Computed values

## rhombohedral MoRe7Fe4 in R3m
r2SCAN results
compression modulus: 266 GPa